Simulation summary

Calculations on the band of the Si-O stretch of OH bonded to Si (mixed with the bend of OH bonded to Si; motion of the slab's own bonds; the lower in wavenumber of 2 such; 2 modes per cell) at the reacting site before the step B-O-H* + HfCl4 → B-O-HfCl3* + HCl (earlier: BCl3 binds at O-H and loses Cl as HCl, then H2O replaces the grafted group's Cl with OH, releasing HCl (twice)) on OH-terminated α-cristobalite SiO2(101) with 4.9 single Si-OH groups per nm² (slab model with a cell area of 1.6 nm²) with GGA-PBEsol (remark: such values missed their lab check in r2SCAN+rVV10) yield a harmonic wavenumber (intensity-weighted mean) of 897 cm-1.